First-principles data

crystal	space group	system	functional	remark	result
antipolar orthorhombic (Pbca) Hf₀.₅Zr₀.₅O₂ co-doped with 9.38 cat.% Ga and 9.38 cat.% V	-	σ = 0, single SQS configuration, Hf₁₃Zr₁₃Ga₃V₃O₆₄	GGA-PBEsol	not checked against measurements	shortest edge of the pseudocubic cell 4.957 Å; middle edge of the pseudocubic cell 5.021 Å; longest edge of the pseudocubic cell 5.187 Å
hydroxylated monoclinic ZrO₂(1̄11) surface (4.5 bridging OH/nm²)	-	C atom (bonded to 3 C) of intact adsorbed benzaldehyde, θ = 0.75 nm⁻²	r²SCAN on r²SCAN+rVV10 geometries	a bond of the surface opens	Bader charge of C (ground state) 0.00 e; Bader charge of C (with the core hole, counting its charge) -1.18 e; adsorbate's gain of Bader electrons with the core hole (which overstates the charge transfer) 0.18
luzonite AlAs₄Ga₃	P4̄3m	Siᵢ, chemically ordered alloy	G0W0 from r²SCAN + r²SCAN relaxation energies	a charge may not be stable; a lower state may be missing; the guest may have taken a host atom's site; an unsure finite-size correction; not converged with the cell's size; not checked against measurements	transition level above valence band (+4/+2) 0.07 eV
dissociation of adsorbed hfac into CF₃C(O)CC(CF₃)O* and H* on Ir(100)	-	hfac: hexafluoroacetylacetonate	harmonic transition-state theory on RPBE//rev-vdW-DF2	-	log10 of the forward rate constant in s⁻¹ (200 °C) 5.1; log10 of the forward rate constant in s⁻¹ (300 °C) 6.6; log10 of the forward rate constant in s⁻¹ (400 °C) 7.6; log10 of the backward rate constant in s⁻¹ (300 °C, per site at unit coverages) 4.7